DFT results

ordered InSe0.75S0.25 (space group R3m), start: r²SCAN, carriers: electrons by G0W0@r2SCAN, with spin-orbit coupling where it matters, averaged at 300 K, over all directions => average electron effective mass (G0W0) 0.157 m0